DFT results

At the hybrid DFT (HSE06) level, V₂CGe MAX phase shows a density of states within about 0.2 eV of the Fermi level of 0.408 states/eV per atom.

At the DFT (r2SCAN) level, Ga₂SbS₄ (#87) ((001)-plane biaxial strain: +1.6%) (remark: doubtful: a missing or small moment may come from starting with too little spin, or none) shows a density of states within about 0.2 eV of the Fermi level of 0.680 states/eV per atom.

At the DFT-PBEsol level, C49 hafnium disilicide (P = 4 GPa) shows a density of states within about 0.2 eV of the Fermi level of 0.213 states/eV per atom.

According to DFT (r2SCAN), Sn₂Ir₂Al (#164) has a density of states within about 0.2 eV of the Fermi level of 0.233 states/eV per atom, a Drude plasma energy (mean over directions) of 4.415 eV, a Drude plasma energy (in the basal plane) of 4.866 eV, a Drude plasma energy (along c) of 3.335 eV, a resistivity times mean free path, ρλ (mean over directions) of 20.88 10⁻¹⁶ Ω m² and a resistivity times mean free path, ρλ (in the basal plane) of 17.50 10⁻¹⁶ Ω m².

According to DFT (LDA), Ga₂PdCuSr (#119) has a density of states within about 0.2 eV of the Fermi level of 0.475 states/eV per atom.

At the r²SCAN+rVV10 level, SrBa₃N₄Br₂ (#1) shows a density of states within about 0.2 eV of the Fermi level of 0.459 states/eV per atom.

According to DFT (r2SCAN), V2B3 (Cmcm) (+2% uniaxial strain along [100]) has a density of states within about 0.2 eV of the Fermi level of 0.392 states/eV per atom, an energy relative to the unstrained cell of 4.686 meV/atom and a uniaxial stress, positive in tension of 8.916 GPa.

At the DFT (LDA) level, PtRuO₄ (#65) ((001)-plane biaxial strain: +2.4%) shows a density of states within about 0.2 eV of the Fermi level of 0.635 states/eV per atom.

According to HISS, LaAl2Si2 (P-3m1) has a density of states within about 0.2 eV of the Fermi level of 0.319 states/eV per atom.

At the TM level, Al₃CuTi₂ (#166) ((112̄0)-plane biaxial strain: +2.25%) shows a density of states within about 0.2 eV of the Fermi level of 0.823 states/eV per atom, a spin polarisation near the Fermi level of -13.56 %, a largest spin moment on one atom of 0.328 μB, an energy relative to the unstrained cell of 13.06 meV/atom and a mean in-plane stress, positive in tension of 6.396 GPa.

At the hybrid DFT (HSE06) level, Si2GeSn (P3m1) (-3% biaxial strain in the (10-10) plane, other dimensions held) shows a density of states within about 0.2 eV of the Fermi level of 0.057 states/eV per atom.

At the MS2 level, MoTiSi (#129) shows a density of states within about 0.2 eV of the Fermi level of 0.633 states/eV per atom.

According to r²SCAN+SOC, Ga₂AgPdLa (#119) has a density of states within about 0.2 eV of the Fermi level of 0.755 states/eV per atom.

At the r²SCAN-L level, GaAl₄N₄As (#44) shows a density of states within about 0.2 eV of the Fermi level of 0.106 states/eV per atom.

According to hybrid DFT (HSE06), InCo₃Mg₂ (#65) (using the Mg₂Rh₃In cell parameters) has a density of states within about 0.2 eV of the Fermi level of 0.258 states/eV per atom, a spin polarisation near the Fermi level of -20.14 % and a largest spin moment on one atom of 1.901 μB.

At the DFT-PBEsol level, AlWV (#107) shows a density of states within about 0.2 eV of the Fermi level of 0.616 states/eV per atom, a mean Fermi velocity of 3.088 10⁵ m/s, a shear modulus (Hill average) of 95.60 GPa, a Young's modulus (Hill average) of 246.2 GPa, an elastic constant C11 of 295.8 GPa and an elastic constant C12 of 176.0 GPa.